formula, space group, system, method, remark, A_iso(⁷⁵As) [MHz], axial hyperfine interaction parameter b for ⁷⁵As (where A∥ = a + 2b) [MHz]
zinc-blende GaAs, F-43m, "Ga on As's site, charge -1, spin 1/2, about C3v symmetry, nucleus: As with 4 Ga at 2.45 to 2.46 Å, 4.1 Å from the atom with the most spin, mean of 3 alike", r2SCAN on HSE06 geometries, the isotropic part lacks core polarization; in a test radical the isotropic part was over 25% off the all-electron value, 43.1, 16.6